DFT results

[N12] Al₄PtRh₃ (Pmmm, #47): volume = 13.4 Å³/atom
[r2SCAN-L] Sn₂ZrSe₆ (P3̄m1, #164): average electron effective mass = 0.46 m_0
[optB88-vdW] InAl3SbAs3 (P3m1): theoretical smallest direct gap = 0.356 eV
[LDA] W₃TaSi₈ (Pmmm, #47): theoretical band gap Eg = 0.00 eV